Calculated properties

hexagonal CuPd$_{3}$ (P6$_{3}$/mmc, no. 194) was studied in HSE06 (remark: without LO-TO splitting), where its ω$_{max}$(Γ) equals 230 1/cm.